When Mg2VCl6 [C2/m] is calculated with Boltzmann equation in r2SCAN+U+rVV10 (remark: without scattering by spins), the lattice thermal conductivity along the least conductive direction at room temperature (BTE, r2SCAN+U) is 1.19 W m⁻¹ K⁻¹ and the directionally averaged κL at room temperature (BTE, r2SCAN+U) is 7.25 W m⁻¹ K⁻¹.

We ran Boltzmann equation in r2SCAN+U+rVV10 on trigonal Mg2MnF6 [#162] (remark: without scattering by spins) and found that its lattice thermal conductivity along the least conductive direction at room temperature (BTE, r2SCAN+U) is 7.31 W m⁻¹ K⁻¹, its lattice thermal conductivity anisotropy κ_max/κ_min at room temperature (r2SCAN+U, BTE) is 1.26, its directionally averaged κL at room temperature (BTE, r2SCAN+U) is 8.60 W m⁻¹ K⁻¹ and its r²SCAN+rVV10+U κl,avg at room temperature and grain size d = 20 nm is 4.33 W m⁻¹ K⁻¹.

We ran Boltzmann equation in r2SCAN+U+rVV10 on O1-CoO2 [P-3m1] (remark: without scattering by spins) and found that its lattice thermal conductivity along the least conductive direction at room temperature (BTE, r2SCAN+U) is 5.88 W m⁻¹ K⁻¹, its lattice thermal conductivity anisotropy κ_max/κ_min at room temperature (r2SCAN+U, BTE) is 40.16 and its average lattice thermal conductivity at room temperature (dispersion-corrected r2SCAN+U) is 159.30 W m⁻¹ K⁻¹.

When monoclinic TiSiO3 [#12] is calculated with Boltzmann equation in r2SCAN+U+rVV10 (remark: without scattering by spins), the lattice thermal conductivity along the least conductive direction at room temperature (BTE, r2SCAN+U) is 18.80 W m⁻¹ K⁻¹, the lattice thermal conductivity anisotropy κ_max/κ_min at room temperature (r2SCAN+U, BTE) is 1.25 and the directionally averaged κL at room temperature (BTE, r2SCAN+U) is 21.07 W m⁻¹ K⁻¹.

We ran Boltzmann equation in r2SCAN+U+rVV10 on Ni2(TeO3)Cl2 [P21/m] (remark: without scattering by spins) and found that its lattice thermal conductivity along the least conductive direction at room temperature (BTE, r2SCAN+U) is 1.86 W m⁻¹ K⁻¹, its lattice thermal conductivity anisotropy κ_max/κ_min at room temperature (r2SCAN+U, BTE) is 2.73 and its average lattice thermal conductivity at room temperature (dispersion-corrected r2SCAN+U) is 3.85 W m⁻¹ K⁻¹.